Within rev-vdW-DF2//r2SCAN+rVV10, the reaction O-SiHCl2* + OH → O-SiHCl(OH)* + Cl (ligand's substitution by a radical; following O-H* + SiHCl3 → O-SiHCl2* + HCl; the grafted Si is bonded to one O of the surface) on α-cristobalite SiO$_2$(101) with single silanols (one OH per surface Si) at 4.9 per nm² (periodic surface cell, 1.63 nm²) (remark: not checked against measurements; an electron probably moves on adsorption; the surface has already gained unpaired spins) is found to have an E$_{ads}$ before reaction (negative = bound) of -1.37 eV.